| crystal | space group | case | theory | mean energy to give off all its Se as a solid [eV per Se atom] | mass that it can give off as Se [%] |
|---|---|---|---|---|---|
| NaInSe2 | R-3m | species: Se | r²SCAN | 1.77 | 53.4 |